Within r2SCAN on r2SCAN+rVV10 geometries, an O atom (bonded to C, and to La of the surface; accepting an H bond from O) of intact adsorbed acetylacetone (enol) on bare h-La2O3(0001) (surface coverage 0.83 nm⁻²) (remark: at best metastable, as a reacted form is lower; a little less sure, as it converged slowly) is found to have a Bader charge of O with the core hole (hole charge included) of -0.75 e and a number of electrons gained by the adsorbate on core-hole formation from Bader analysis, which overestimates the charge transfer of 0.21. Within r2SCAN meta-GGA, a defect pair of an Al-for-Hf substitution and a Lu-for-Hf substitution in monoclinic hafnium oxide (P21/c) (defect charge of -2) is found to have an O Bader charge (one atom, 4.2 Å from the defect center) of -1.37 e. Sc on Zr's site next to Si on Zr's site in monoclinic ZrO2 (P21/c) (charge -1) was studied in r2SCAN meta-GGA, where its O Bader charge (one atom, 4.0 Å from the defect center) equals -1.30 e, its Zr Bader charge (one atom, 4.3 Å from the defect center) equals 2.65 e, its O Bader charge (one atom, 4.4 Å from the defect center) equals -1.30 e, its O Bader charge (one atom, 5.2 Å from the defect center) equals -1.35 e, its Zr Bader charge (one atom, 5.5 Å from the defect center) equals 2.65 e and its O Bader charge (one atom, 6.2 Å from the defect center) equals -1.30 e. A defect pair of a C-for-O substitution and a Mg-for-Al substitution in alpha-alumina (defect charge of +1) was studied in r2SCAN meta-GGA, where its O Bader charge (one atom, 1.8 Å from the defect center) equals -1.39 e, its Al Bader charge (one atom, 2.1 Å from the defect center) equals 2.48 e, its q_Bader(O) for one atom 2.3 Å from the defect center (lower of 2 distinct values at this distance) equals -1.66 e, its Bader charge of one O atom 2.3 Å from the defect center (higher value of the 2 types at that distance) equals -1.41 e, its Al Bader charge (one atom, 2.3 Å from the defect center) equals 2.47 e and its O Bader charge (one atom, 2.5 Å from the defect center) equals -1.65 e.